First-principles data

- ZB gallium(III) arsenide, O_As–S_As complex, charge +1, spin 1/2, about Cs symmetry, nucleus: As with 4 Ga at 2.45 to 2.46 Å, 6.23 Å from the atom with the most spin, mean of 2 alike: r²SCAN on HSE06 geometries (remark: this charge is never the stable one; rough, as it's sensitive to the k-mesh) ⁷⁵As nuclear quadrupole coupling constant -6.70 MHz